crystal & case & theory & remark & zinc 2p core-level binding energy minus its mean value in the film without defects [eV] \\
\hline
a-InGaZnO4 & Zn atom (neighbours O at 1.91, 1.91 and 2.06 Å; nearest metal Ga at 3.05 Å; 2.19 Å from the defect) at an O vacancy (charge +2; the missing O was bonded to 1 In and 3 Zn; nearest metals Zn at 2.2 Å, In at 2.2 Å, Zn at 2.4 Å, Zn at 2.5 Å and Zn at 3.3 Å) & LAK ΔSCF on r²SCAN geometries & not checked against measurements; a learned potential made the glass; without the cell's charged background, about 0.2 eV higher per unit of positive charge & 1.29 \\